First-principles data

crystal  symmetry  case  theory  remark  result
ScNi₃Ga₂  P6₃/mmc  uniaxially strained by -3% along [0001]  HSE06  -  density of electronic states g(E) within roughly 0.4 eV on either side of the Fermi level 0.330 states/eV per atom; strain energy Es 6.303 meV/atom; uniaxial stress (+ tensile, − compressive) -5.436 GPa
Cd₄Cu₂S₅O  C2/m  lattice fixed to that of Ca₄Cu₂S₅O  HSE06  -  density of electronic states g(E) within roughly 0.4 eV on either side of the Fermi level 0.115 states/eV per atom
WPSe5  C2/c  -  HSE06  -  density of electronic states g(E) within roughly 0.4 eV on either side of the Fermi level 0.328 states/eV per atom
Ti₆NbAl₅  P2/m  pressurized to 12 GPa  EV93  -  density of electronic states g(E) within roughly 0.4 eV on either side of the Fermi level 0.753 states/eV per atom
G-phase MnAl₁₂  -  (001) biaxial strain, ε = +1.5%  rMS-RPBEl  -  density of electronic states g(E) within roughly 0.4 eV on either side of the Fermi level 0.295 states/eV per atom; strain energy Es 4.378 meV/atom; average in-plane normal stress (+ tensile, − compressive) 2.880 GPa
Fe₇Co₃PdNi₃  P4mm  -  BEEF-vdW  -  density of electronic states g(E) within roughly 0.4 eV on either side of the Fermi level 0.911 states/eV per atom; spin polarization around the Fermi energy -59.19 %; highest spin magnetic moment among all atomic sites 2.760 Bohr magnetons
Ca4Ni4Si3Ge  R3  +1.5% biaxial strain in the (0001) plane  HISS  -  density of electronic states g(E) within roughly 0.4 eV on either side of the Fermi level 0.226 states/eV per atom; strain energy Es 3.699 meV/atom; average in-plane normal stress (+ tensile, − compressive) 2.010 GPa
PuCo₂Si₂  Fmmm  +2.25% [100] uniaxial strain, lateral dimensions fixed  r2SCAN  -  density of electronic states g(E) within roughly 0.4 eV on either side of the Fermi level 0.775 states/eV per atom; spin polarization around the Fermi energy -3.34 %; highest spin magnetic moment among all atomic sites 4.927 Bohr magnetons
Mo₃ReS₆Te₂  Cm  pressurized to 4 GPa  LDA  -  density of electronic states g(E) within roughly 0.4 eV on either side of the Fermi level 0.250 states/eV per atom
Sn₂Cu₅S₇  C2  (100) biaxial strain, ε = +2.4%  HSEsol  -  density of electronic states g(E) within roughly 0.4 eV on either side of the Fermi level 0.302 states/eV per atom
ordered Sn₀.₅Ge₀.₅AlP₂  Fmm2  -  HSE06  -  density of electronic states g(E) within roughly 0.4 eV on either side of the Fermi level 0.138 states/eV per atom
La₄LuZr₃Bi₂Sb₂  C2  -  HSE12s  -  density of electronic states g(E) within roughly 0.4 eV on either side of the Fermi level 1.079 states/eV per atom
Sn₃Pb₃C₄Ge₂  Pmm2  -  WC  -  density of electronic states g(E) within roughly 0.4 eV on either side of the Fermi level 0.155 states/eV per atom
Ge4S5Te3  P3m1  -  HSE06+D3(BJ)  -  density of electronic states g(E) within roughly 0.4 eV on either side of the Fermi level 0.312 states/eV per atom
ordered Cu₂Si₀.₅Ge₀.₅Te₃  Cm  (100) biaxial strain, ε = -2.4%  HSE12s  -  density of electronic states g(E) within roughly 0.4 eV on either side of the Fermi level 0.092 states/eV per atom; strain energy Es 10.86 meV/atom; average in-plane normal stress (+ tensile, − compressive) -2.763 GPa
Fe7Ru3PdNi3  P4mm  -  PBEsol  doubtful  density of electronic states g(E) within roughly 0.4 eV on either side of the Fermi level 1.078 states/eV per atom; spin polarization around the Fermi energy -16.11 %; highest spin magnetic moment among all atomic sites 2.746 Bohr magnetons